Formula, System, Theory, Remark, Result
Cl on O's site in amorphous InGaZnO4, "mean over sites, Fermi level at the conduction band minimum, against ½Cl2 and ½O2", HSE06 (relaxed in HSE06), "a learned potential made the glass; not checked against measurements; some of its traps are shallow in r2SCAN, and may ionise in a larger cell", energy required to form the defect in charge state -1 3.13 eV
adsorbed CH₂CH₂OH on Mo(110) with preadsorbed F at 10.7 atoms/nm², 1.12 nm² cell, r²SCAN+rVV10//rev-vdW-DF2, the same calculation in rev-vdW-DF2 missed its lab check on clean surfaces; the layer has a lower arrangement that the search missed, "E_form (ref. CH₄(g), H₂O(g), H₂(g)) 1.03 eV; change in adsorption energy relative to the clean surface (positive = weaker binding) 0.12 eV"